DFT results

GeSi2C2Sn (No. 119), substitutional Ga impurity at the Ge site, on 1 of 5 sublattice sites / rSCAN / D(E) averaged from about 0.4 eV below to about 0.4 eV above EF: 0.184 states/eV per atom
MnCu(10-10) slab (No. 166), film thickness 5.6 Å / GGA-PBEsol (remark: doubtful) / surface energy per unit area: 2.56 J/m²
L12 ScIn3, neutral O interstitial, In-rich limit, 32-atom supercell / SevenNet-0 (machine-learned potential) / formation energy E_f: -3.10 eV
Sr2HfRuO6 (I4/m), (100) surface, 11.4 Å film / GGA-PBE / D(E) averaged from about 0.2 eV below to about 0.2 eV above EF: 0.211 states/eV per atom / spin polarisation in the vicinity of the Fermi level: -99.58 %